DFT results

At the rev-vdW-DF2 level, CH3O adsorbed on the Ru(0001) surface with 2.5 preadsorbed acetylacetonate ligands per nm² (1.59 nm² cell, acac: acetylacetonate) shows a d(O_ads–Ru_surf), shortest of 2.16 Å, a length of the C–H bond in the adsorbed state of 1.10 Å and a length of the C–O bond in the adsorbed state of 1.42 Å.